Calculated properties

When an atomically thin sheet of BiPSeTe2 is calculated with HSE03 (remark: doubtful), the ionisation energy is 5.35 eV.
When an atomically thin sheet of CrPSe4 (-1.2% biaxial strain in its plane) is calculated with PBEsol, the ionisation energy is 5.09 eV.
When a sheet of AlCl3 (+2% biaxial strain in its plane) is calculated with PBEsol, the ionisation energy is 7.97 eV.
We ran r2SCAN+rVV10 on a sheet of SnSSe and found that its ionisation energy is 6.49 eV.
When an atomically thin sheet of GeS (+0.5% biaxial strain in its plane) is calculated with PBE, the ionisation energy is 5.12 eV.
We ran r2SCAN on a sheet of ScBiSe2Te (remark: doubtful) and found that its ionisation energy is 6.56 eV.
When a sheet of CdBr2 (on the lattice of CdCl2) is calculated with HSE06@PBE, the ionisation energy is 7.84 eV.
We ran LDA on an atomically thin sheet of HfPtSe3Te (+1.6% biaxial strain in its plane) (remark: doubtful) and found that its ionisation energy is 4.82 eV.